{"formula": "SbB3N4", "sg": "P-6m2", "xc": "rev-vdW-DF2", "heat of formation [eV/atom]": 1.07}
{"formula": "Al3V3N8", "sg": "P-6, No. 174", "xc": "DFT-PBE", "remark": "doubtful: it includes the strain energy of another functional's geometry", "heat of formation [eV/atom]": -0.92}
{"formula": "AuGaH4", "sg": "Cmmm, No. 65", "xc": "SevenNet-0 (machine-learned potential)", "remark": "doubtful: it includes the strain energy of another functional's geometry", "heat of formation [eV/atom]": 0.26}
{"formula": "Zn2Cd2SeTe3", "sg": "C2, No. 5", "xc": "optB86b-vdW", "remark": "doubtful: it includes the strain energy of another functional's geometry", "heat of formation [eV/atom]": -0.43}
{"formula": "BaSrTi2O6", "sg": "P4/mmm, No. 123", "xc": "DFT-PBEsol", "heat of formation [eV/atom]": -3.27}
{"formula": "La2GaAlO6", "sg": "P4/mcc, No. 124", "xc": "DFT-PBEsol", "heat of formation [eV/atom]": -3.12}
{"formula": "W4Cu3", "sg": "Fmm2, No. 42", "xc": "revPBE", "remark": "doubtful: it includes the strain energy of another functional's geometry", "heat of formation [eV/atom]": 0.27}
{"formula": "BaYMn2O5", "sg": "P4/nmm, No. 129", "xc": "PBE+U", "heat of formation [eV/atom]": -2.82}